{"formula": "gaseous B(SMe)3", "case": "name: tris(methanethiolato)borane", "xc": "binary-encounter-Bethe (BEB) theory on G0W0 levels//ωB97X-D3(BJ)", "remark": "not checked against measurements", "⟨σ_ion v⟩ for Maxwellian electrons at kT_e = 2 eV [m³/s]": 9.4e-16, "⟨σ_ion v⟩ for Maxwellian electrons at kT_e = 3 eV [m³/s]": 6.7e-15, "⟨σ_ion v⟩ for Maxwellian electrons at kT_e = 5 eV [m³/s]": 3.9e-14, "⟨σ_ion v⟩ for Maxwellian electrons at kT_e = 10 eV [m³/s]": 1.8e-13}
{"formula": "gaseous SiS", "case": "name: silicon monosulfide", "xc": "binary-encounter-Bethe (BEB) theory on G0W0 levels//ωB97X-D3(BJ)", "remark": "not checked against measurements", "⟨σ_ion v⟩ for Maxwellian electrons at kT_e = 2 eV [m³/s]": 3.3e-16, "⟨σ_ion v⟩ for Maxwellian electrons at kT_e = 3 eV [m³/s]": 2.6e-15, "⟨σ_ion v⟩ for Maxwellian electrons at kT_e = 5 eV [m³/s]": 1.5e-14, "⟨σ_ion v⟩ for Maxwellian electrons at kT_e = 10 eV [m³/s]": 6.8e-14}
{"formula": "gaseous ZrCp(NH2)3", "case": "name: triamido(cyclopentadienyl)zirconium", "xc": "binary-encounter-Bethe (BEB) theory on G0W0 levels//ωB97X-D3(BJ)", "remark": "not checked against measurements", "⟨σ_ion v⟩ for Maxwellian electrons at kT_e = 2 eV [m³/s]": 1.2e-15, "⟨σ_ion v⟩ for Maxwellian electrons at kT_e = 3 eV [m³/s]": 7.9e-15, "⟨σ_ion v⟩ for Maxwellian electrons at kT_e = 5 eV [m³/s]": 4.4e-14, "⟨σ_ion v⟩ for Maxwellian electrons at kT_e = 10 eV [m³/s]": 2e-13}
{"formula": "gaseous 1-C4F8", "case": "name: octafluoro-1-butene", "xc": "binary-encounter-Bethe (BEB) theory on G0W0 levels//ωB97X-D3(BJ)", "remark": "not checked against measurements", "⟨σ_ion v⟩ for Maxwellian electrons at kT_e = 2 eV [m³/s]": 5.8e-17, "⟨σ_ion v⟩ for Maxwellian electrons at kT_e = 3 eV [m³/s]": 7.1e-16, "⟨σ_ion v⟩ for Maxwellian electrons at kT_e = 5 eV [m³/s]": 7.3e-15, "⟨σ_ion v⟩ for Maxwellian electrons at kT_e = 10 eV [m³/s]": 5.8e-14}
{"formula": "gaseous ZnCl2(NH3)", "case": "name: amminedichlorozinc", "xc": "binary-encounter-Bethe (BEB) theory on G0W0 levels//ωB97X-D3(BJ)", "remark": "not checked against measurements", "⟨σ_ion v⟩ for Maxwellian electrons at kT_e = 2 eV [m³/s]": 3.1e-16, "⟨σ_ion v⟩ for Maxwellian electrons at kT_e = 3 eV [m³/s]": 2.7e-15, "⟨σ_ion v⟩ for Maxwellian electrons at kT_e = 5 eV [m³/s]": 1.8e-14, "⟨σ_ion v⟩ for Maxwellian electrons at kT_e = 10 eV [m³/s]": 9e-14}
{"formula": "gaseous BMe2(OSiMe3)", "case": "name: dimethyl(trimethylsiloxy)borane", "xc": "binary-encounter-Bethe (BEB) theory on G0W0 levels//ωB97X-D3(BJ)", "remark": "not checked against measurements", "⟨σ_ion v⟩ for Maxwellian electrons at kT_e = 2 eV [m³/s]": 3.5e-16, "⟨σ_ion v⟩ for Maxwellian electrons at kT_e = 3 eV [m³/s]": 3.5e-15, "⟨σ_ion v⟩ for Maxwellian electrons at kT_e = 5 eV [m³/s]": 2.6e-14, "⟨σ_ion v⟩ for Maxwellian electrons at kT_e = 10 eV [m³/s]": 1.5e-13}
{"formula": "gaseous RuI2(CO)2", "case": "name: dicarbonyldiiodoruthenium", "xc": "binary-encounter-Bethe (BEB) theory on G0W0 levels//ωB97X-D3(BJ)", "remark": "not checked against measurements", "⟨σ_ion v⟩ for Maxwellian electrons at kT_e = 2 eV [m³/s]": 1.2e-15, "⟨σ_ion v⟩ for Maxwellian electrons at kT_e = 3 eV [m³/s]": 7.7e-15, "⟨σ_ion v⟩ for Maxwellian electrons at kT_e = 5 eV [m³/s]": 4.2e-14, "⟨σ_ion v⟩ for Maxwellian electrons at kT_e = 10 eV [m³/s]": 1.8e-13}
{"formula": "gaseous TaF5(OH2)", "case": "name: aquapentafluorotantalum", "xc": "binary-encounter-Bethe (BEB) theory on G0W0 levels//ωB97X-D3(BJ)", "remark": "not checked against measurements", "⟨σ_ion v⟩ for Maxwellian electrons at kT_e = 2 eV [m³/s]": 3.2e-17, "⟨σ_ion v⟩ for Maxwellian electrons at kT_e = 3 eV [m³/s]": 5.6e-16, "⟨σ_ion v⟩ for Maxwellian electrons at kT_e = 5 eV [m³/s]": 6.5e-15, "⟨σ_ion v⟩ for Maxwellian electrons at kT_e = 10 eV [m³/s]": 5.1e-14}
{"formula": "gaseous As(OH)(OiPr)2", "case": "name: hydroxydiisopropoxyarsine", "xc": "binary-encounter-Bethe (BEB) theory on Hartree-Fock orbitals with an ωB97M-V threshold", "remark": "not checked against measurements", "⟨σ_ion v⟩ for Maxwellian electrons at kT_e = 2 eV [m³/s]": 2.8e-16, "⟨σ_ion v⟩ for Maxwellian electrons at kT_e = 3 eV [m³/s]": 2.7e-15, "⟨σ_ion v⟩ for Maxwellian electrons at kT_e = 5 eV [m³/s]": 2.2e-14, "⟨σ_ion v⟩ for Maxwellian electrons at kT_e = 10 eV [m³/s]": 1.3e-13}
{"formula": "gaseous Mo(NMe2)", "case": "name: (dimethylamido)molybdenum", "xc": "binary-encounter-Bethe (BEB) theory on Hartree-Fock orbitals with an ωB97M-V threshold", "remark": "not checked against measurements", "⟨σ_ion v⟩ for Maxwellian electrons at kT_e = 2 eV [m³/s]": 1.5e-15, "⟨σ_ion v⟩ for Maxwellian electrons at kT_e = 3 eV [m³/s]": 7e-15}
{"formula": "gaseous GeF4(OH2)", "case": "name: aquatetrafluorogermanium", "xc": "binary-encounter-Bethe (BEB) theory on G0W0 levels//ωB97X-D3(BJ)", "remark": "not checked against measurements", "⟨σ_ion v⟩ for Maxwellian electrons at kT_e = 2 eV [m³/s]": 2.3e-17, "⟨σ_ion v⟩ for Maxwellian electrons at kT_e = 3 eV [m³/s]": 4.1e-16, "⟨σ_ion v⟩ for Maxwellian electrons at kT_e = 5 eV [m³/s]": 4.9e-15, "⟨σ_ion v⟩ for Maxwellian electrons at kT_e = 10 eV [m³/s]": 4e-14}
{"formula": "gaseous NiCl2(thf)", "case": "name: dichloro(tetrahydrofuran)nickel", "xc": "binary-encounter-Bethe (BEB) theory on G0W0 levels//ωB97X-D3(BJ)", "remark": "not checked against measurements", "⟨σ_ion v⟩ for Maxwellian electrons at kT_e = 2 eV [m³/s]": 3.9e-16, "⟨σ_ion v⟩ for Maxwellian electrons at kT_e = 3 eV [m³/s]": 3.6e-15, "⟨σ_ion v⟩ for Maxwellian electrons at kT_e = 5 eV [m³/s]": 2.5e-14, "⟨σ_ion v⟩ for Maxwellian electrons at kT_e = 10 eV [m³/s]": 1.4e-13}
{"formula": "gaseous SF5Cl", "case": "name: chloropentafluorosulfur", "xc": "binary-encounter-Bethe (BEB) theory on G0W0 levels//ωB97X-D3(BJ)", "remark": "not checked against measurements", "⟨σ_ion v⟩ for Maxwellian electrons at kT_e = 2 eV [m³/s]": 4.5e-17, "⟨σ_ion v⟩ for Maxwellian electrons at kT_e = 3 eV [m³/s]": 6.3e-16, "⟨σ_ion v⟩ for Maxwellian electrons at kT_e = 5 eV [m³/s]": 6.4e-15, "⟨σ_ion v⟩ for Maxwellian electrons at kT_e = 10 eV [m³/s]": 4.8e-14}
{"formula": "gaseous ZrCl4(NCMe)", "case": "name: (acetonitrile)tetrachlorozirconium", "xc": "binary-encounter-Bethe (BEB) theory on G0W0 levels//ωB97X-D3(BJ)", "remark": "not checked against measurements", "⟨σ_ion v⟩ for Maxwellian electrons at kT_e = 2 eV [m³/s]": 5e-16, "⟨σ_ion v⟩ for Maxwellian electrons at kT_e = 3 eV [m³/s]": 4.8e-15, "⟨σ_ion v⟩ for Maxwellian electrons at kT_e = 5 eV [m³/s]": 3.3e-14, "⟨σ_ion v⟩ for Maxwellian electrons at kT_e = 10 eV [m³/s]": 1.8e-13}
{"formula": "gaseous BCl2(acac)", "case": "name: (acetylacetonato)dichloroborane", "xc": "binary-encounter-Bethe (BEB) theory on G0W0 levels//ωB97X-D3(BJ)", "remark": "not checked against measurements", "⟨σ_ion v⟩ for Maxwellian electrons at kT_e = 2 eV [m³/s]": 4.8e-16, "⟨σ_ion v⟩ for Maxwellian electrons at kT_e = 3 eV [m³/s]": 4.2e-15, "⟨σ_ion v⟩ for Maxwellian electrons at kT_e = 5 eV [m³/s]": 2.9e-14, "⟨σ_ion v⟩ for Maxwellian electrons at kT_e = 10 eV [m³/s]": 1.6e-13}
{"formula": "gaseous WCl4(OiPr)2", "case": "name: tetrachlorodiisopropoxotungsten", "xc": "binary-encounter-Bethe (BEB) theory on G0W0 levels//ωB97X-D3(BJ)", "remark": "not checked against measurements", "⟨σ_ion v⟩ for Maxwellian electrons at kT_e = 2 eV [m³/s]": 7.6e-16, "⟨σ_ion v⟩ for Maxwellian electrons at kT_e = 3 eV [m³/s]": 7.1e-15, "⟨σ_ion v⟩ for Maxwellian electrons at kT_e = 5 eV [m³/s]": 5e-14, "⟨σ_ion v⟩ for Maxwellian electrons at kT_e = 10 eV [m³/s]": 2.7e-13}
{"formula": "gaseous NH3", "case": "name: ammonia", "xc": "binary-encounter-Bethe (BEB) theory on G0W0 levels//ωB97X-D3(BJ)", "remark": "not checked against measurements", "⟨σ_ion v⟩ for Maxwellian electrons at kT_e = 2 eV [m³/s]": 5.8e-17, "⟨σ_ion v⟩ for Maxwellian electrons at kT_e = 3 eV [m³/s]": 5.1e-16, "⟨σ_ion v⟩ for Maxwellian electrons at kT_e = 5 eV [m³/s]": 3.6e-15, "⟨σ_ion v⟩ for Maxwellian electrons at kT_e = 10 eV [m³/s]": 2e-14}
{"formula": "gaseous C2Cl4", "case": "name: tetrachloroethylene", "xc": "binary-encounter-Bethe (BEB) theory on G0W0 levels//ωB97X-D3(BJ)", "remark": "not checked against measurements", "⟨σ_ion v⟩ for Maxwellian electrons at kT_e = 2 eV [m³/s]": 3.4e-16, "⟨σ_ion v⟩ for Maxwellian electrons at kT_e = 3 eV [m³/s]": 3.1e-15, "⟨σ_ion v⟩ for Maxwellian electrons at kT_e = 5 eV [m³/s]": 2.1e-14, "⟨σ_ion v⟩ for Maxwellian electrons at kT_e = 10 eV [m³/s]": 1.2e-13}
{"formula": "gaseous GaCl(NMe2)", "case": "name: chloro(dimethylamido)gallium", "xc": "binary-encounter-Bethe (BEB) theory on G0W0 levels//ωB97X-D3(BJ)", "remark": "not checked against measurements", "⟨σ_ion v⟩ for Maxwellian electrons at kT_e = 2 eV [m³/s]": 5.3e-16, "⟨σ_ion v⟩ for Maxwellian electrons at kT_e = 3 eV [m³/s]": 3.8e-15, "⟨σ_ion v⟩ for Maxwellian electrons at kT_e = 5 eV [m³/s]": 2.2e-14, "⟨σ_ion v⟩ for Maxwellian electrons at kT_e = 10 eV [m³/s]": 1.1e-13}
{"formula": "gaseous WBr5", "case": "name: tungsten pentabromide", "xc": "binary-encounter-Bethe (BEB) theory on Hartree-Fock orbitals with an ωB97M-V threshold", "remark": "not checked against measurements; its ionization threshold is unsure", "⟨σ_ion v⟩ for Maxwellian electrons at kT_e = 2 eV [m³/s]": 6.2e-16, "⟨σ_ion v⟩ for Maxwellian electrons at kT_e = 3 eV [m³/s]": 5.3e-15}
{"formula": "gaseous LaH(tBu)2", "case": "name: bis(tert-butyl)hydridolanthanum", "xc": "binary-encounter-Bethe (BEB) theory on Hartree-Fock orbitals with an ωB97M-V threshold", "remark": "not checked against measurements", "⟨σ_ion v⟩ for Maxwellian electrons at kT_e = 2 eV [m³/s]": 1.9e-15, "⟨σ_ion v⟩ for Maxwellian electrons at kT_e = 3 eV [m³/s]": 1e-14, "⟨σ_ion v⟩ for Maxwellian electrons at kT_e = 5 eV [m³/s]": 4.9e-14, "⟨σ_ion v⟩ for Maxwellian electrons at kT_e = 10 eV [m³/s]": 2.2e-13}
{"formula": "gaseous WCp2", "case": "name: bis(cyclopentadienyl)tungsten", "xc": "binary-encounter-Bethe (BEB) theory on G0W0 levels//ωB97X-D3(BJ)", "remark": "not checked against measurements", "⟨σ_ion v⟩ for Maxwellian electrons at kT_e = 2 eV [m³/s]": 3.9e-15, "⟨σ_ion v⟩ for Maxwellian electrons at kT_e = 3 eV [m³/s]": 1.8e-14, "⟨σ_ion v⟩ for Maxwellian electrons at kT_e = 5 eV [m³/s]": 7.4e-14, "⟨σ_ion v⟩ for Maxwellian electrons at kT_e = 10 eV [m³/s]": 2.9e-13}
{"formula": "gaseous CoI", "case": "name: cobalt monoiodide", "xc": "binary-encounter-Bethe (BEB) theory on Hartree-Fock orbitals with an ωB97M-V threshold", "remark": "not checked against measurements", "⟨σ_ion v⟩ for Maxwellian electrons at kT_e = 2 eV [m³/s]": 7.7e-16}
{"formula": "gaseous NiCp(OH)", "case": "name: (cyclopentadienyl)(hydroxo)nickel", "xc": "binary-encounter-Bethe (BEB) theory on G0W0 levels//ωB97X-D3(BJ)", "remark": "not checked against measurements", "⟨σ_ion v⟩ for Maxwellian electrons at kT_e = 2 eV [m³/s]": 5.1e-16, "⟨σ_ion v⟩ for Maxwellian electrons at kT_e = 3 eV [m³/s]": 3.7e-15, "⟨σ_ion v⟩ for Maxwellian electrons at kT_e = 5 eV [m³/s]": 2.2e-14, "⟨σ_ion v⟩ for Maxwellian electrons at kT_e = 10 eV [m³/s]": 1.1e-13}